DFT results

transition-state theory on HSE06-D3(BJ)//r2SCAN+rVV10 predicts that bis(ethylbenzene)molybdenum adsorbed on a full inhibitor layer of acetic acid (bound by AcOH + OH* → C2H3O2* + H2O; 5.4 per nm²), less one molecule per cell, on amorphous Al2O3 film surface with an areal OH density of 7.2/nm² (1.11 nm² cell) (remark: not checked against measurements; one patch of a glass that a learned potential made; the reference layer relaxed to a lower form; the slab has a lower form; with estimated vibrations) has a log10 of the rate constant of molecular desorption in s⁻¹ (150 °C) of 11.2 and a log10 of the rate constant of molecular desorption in s⁻¹ (250 °C) of 12.6.
rev-vdW-DF2 gives the band of the wag of SiH2 bonded to Ge and Si (one mode per cell) at the reacting site after the step Si2H6(g) → Si2H5* + H* (at two bonded surface atoms (bare Ge and bare Ge)) on Si(110) slab with H atoms on the remaining surface sites (1.3 nm² cell) (remark: not checked against measurements; the product may have lower forms) an infrared intensity (per cell, field normal to the surface) of 71 km/mol.
LAK on r2SCAN geometries gives a Zn atom (bonded to 4 O; 3.42 Å from the defect) at an O vacancy (charge 0; the missing O was bonded to 2 In and 1 Ga; nearest metals In at 1.7 Å, Ga at 1.7 Å, In at 1.8 Å, Zn at 3.4 Å and In at 3.8 Å) in a-InGaZnO4 at a low density of 4.75 g/cm³ (remark: such values missed their lab check; a learned potential made the glass) a quadrupole coupling C_Q of ⁶⁷Zn of -26.9 MHz.
detailed balance with unit sticking on r2SCAN+rVV10//rev-vdW-DF2 gives RhCl3 adsorbed on Rh(211) (remark: the same calculation in rev-vdW-DF2 missed its lab check on binding energies; some starts fell apart, so it may be short-lived; the slab's lower magnetic state isn't used) a log10 of the desorption rate constant in s⁻¹ (200 °C) of -52.3, a log10 of the desorption rate constant in s⁻¹ (300 °C) of -40.1 and a log10 of the desorption rate constant in s⁻¹ (400 °C) of -31.5.
RPBE//rev-vdW-DF2 gives Ni(CH3CH(CH2)CH3)(tmeda)Cl adsorbed on Al/Ni-terminated NiAl(110) (tmeda: tetramethylethylenediamine) (remark: the same calculation in rev-vdW-DF2 missed its lab check) a formation energy (against Ni(s), CH4(g), NH3(g), HCl(g) and H2(g)) of 10.98 eV.
RPBE//rev-vdW-DF2 gives *H2O → *OH + *H on the Co/Si-terminated CoSi(100) facet (remark: not checked against measurements) a reaction energy (each species adsorbed separately) of -0.35 eV.
r2SCAN+rVV10 gives a shorted capacitor of wurtzite Al0.67Sc0.33N (0001) between Pt(111) electrodes (8 cation planes thick, ordered alloy with zigzag chains of the rarer cation, at -2% biaxial strain, fcc Pt strained to fit the film, abrupt single-domain model, planes counted from the interface that the polarization points away from) (remark: not checked against measurements) a density of states at the Fermi level in cation plane 1 of 0.019 per eV per cation, a density of states at the Fermi level in cation plane 2 of 0.0019 per eV per cation, a density of states at the Fermi level in cation plane 3 of 0.00023 per eV per cation, a density of states at the Fermi level in cation plane 4 of 4.6e-05 per eV per cation, a density of states at the Fermi level in cation plane 5 of 0.00016 per eV per cation and a density of states at the Fermi level in cation plane 6 of 0.00043 per eV per cation.
LAK + Landauer transport predicts that interstitial F at the (10 -6 -4 1)/(8 -6 -2 -9) asymmetric grain boundary (70°) of hcp Ru (site ranked 1 of 79 from the most stable by a learned potential, 0.99 solute atoms per nm²) (remark: the same calculation in r2SCAN missed its lab check on pure metals' clean boundaries; the solute changed the boundary's structure) has a specific resistance added to the clean boundary's of 0.006 fΩ m², a specific resistance of 0.771 fΩ m², a mean electron reflection probability (incident from the (10 -6 -4 1) grain) of 52.0 %, a mean electron reflection probability (incident from the (8 -6 -2 -9) grain) of 57.8 % and a Landauer conductance per area of 0.7123 ×10¹⁵ S/m².